Computed values

At the r²SCAN level, Sn₃ZnAg₇GdTe₄Se₈ (P1, triclinic) shows a formation energy from the elements of -0.42 eV atom⁻¹.

According to r2SCANh, BaHfAlP3 (Cmcm) has a formation energy from the elements of -1.19 eV atom⁻¹.